Calculated properties

Formula	Symmetry	System	Method	Remark	Result
Nb4Ta2As3P3	No. 8	neutral V(Ta) (next to 2 As and 4 P), 36-site supercell	HSE12	-	density of states N(E) averaged over approximately EF ± 0.4 eV 0.239 states/eV per atom
Nb6AlGa	Pm-3	-	DFT (r2SCAN)	-	cell parameter a 5.168 Å
Pd4Sr2Ge3Si	No. 115	Cu(Pd) (site 3 of 3), 1 out of 16	hybrid DFT (HSE06)	-	density of states N(E) averaged over approximately EF ± 0.4 eV 0.377 states/eV per atom
D019 Co3Mo	-	As(Mo), 1 out of 6	AM05	doubtful: it includes the strain energy of another functional's geometry	energy of substitution 0.30 eV